Calculated properties

[HSE] In_i near the a-HfO2/a-In3GaZn2O8 interface, interface 1, 0.7 Å deep in a-In3GaZn2O8, charge +3 bonded to 5 O, charge +1 bonded to 1 Hf + 3 O + 1 Zn (remark: one site in one model; one charge is only metastable; the glass itself may hold the carrier; this method missed its lab check): Fermi level above the amorphous In3GaZn2O8 VBM at which charge states +3 and +2 have equal formation energy = 2.81 eV, (+3/+2) charge transition level below the CBM of amorphous In3GaZn2O8 = -0.54 eV, Fermi level above the amorphous HfO2 VBM at which charge states +3 and +2 have equal formation energy = 3.20 eV, (+3/+2) charge transition level below the CBM of amorphous HfO2 = 2.36 eV, Fermi level above the amorphous In3GaZn2O8 VBM at which charge states +3 and +1 have equal formation energy = 2.30 eV, (+3/+1) charge transition level below the CBM of amorphous In3GaZn2O8 = -0.04 eV
[TASK] O-site N near the a-Al2O3/a-In3GaZn2O8 interface, distance to interface 1 = 0.1 Å, in a-In3GaZn2O8, nearest neighbors 1 × Al, 1 × Ga, 1 × In (remark: one site in one model; the glass itself may hold the carrier; includes a wider rearrangement of the stack; an unsure charge correction; its depth differs with its charge; the same calculation in HSE06 missed its lab check): Fermi level above the amorphous In3GaZn2O8 VBM at which charge states +3 and -1 have equal formation energy = 1.09 eV